Calculated properties

At the WC level, tetragonal FeNSr (P4/nmm, no. 129) shows a calculated band gap of 0.00 eV.
At the HSE06 level, rhombohedral ordered AlP0.5Sb0.5 (R3m, no. 160) (at 1 GPa) shows a calculated band gap of 0.96 eV.
According to evGW0@r2SCAN, triclinic AlCu2InOSe3 (P1, no. 1) has a calculated band gap of 0.49 eV.
According to rVV10, trigonal Nb2OSe3 (P3m1, no. 156) has a calculated band gap of 0.00 eV.
At the WC level, HfSb2 (P4/nmm) (+4.5% shear strain between [110] and [001]) shows a calculated band gap of 0.00 eV.
According to evGW@r2SCAN, trigonal Al2Ca2Se5 (P-3m1, no. 164) has a calculated band gap of 2.75 eV.
According to HSE06, tetragonal TeYZr (P4/nmm, no. 129) (on the lattice of ScZrTe) has a calculated band gap of 0.00 eV.
According to r2SCAN+D3(BJ), monoclinic BiIn2SbTe6 (Pm, no. 6) has a calculated band gap of 0.22 eV.
According to CAM-B3LYP, tetragonal In2NaSbTe2 (I-4m2, no. 119) has a calculated band gap of 3.24 eV.
According to r2SCAN, tetragonal CuIn3P2S2 (P-4m2, no. 115) has a calculated band gap of 0.29 eV.
At the MS2 level, orthorhombic As2Ga3P (Imm2, no. 44) shows a calculated band gap of 1.39 eV.
According to HSEsol, linzhiite (iron disilicide) (+2% uniaxial strain along [001], other dimensions held) has a calculated band gap of 0.00 eV. Measurements on unstrained FeSi2 (β, Cmce) find a band gap of 0.86 eV (quasidirect).